Calculated properties

Rb4YNp3S8 (space group R-3m) by r2SCAN+rVV10 => Rb 4p orbital occupancy per atom 6.0, rubidium 4p band centre (filled states only, valence band top at zero) -11.97 eV, Y 4d orbital occupancy per atom 1.7, Np 6d orbital occupancy per atom 1.9, Np 5f orbital occupancy per atom 4.2, neptunium 5f band centre (filled states only, valence band top at zero) -0.68 eV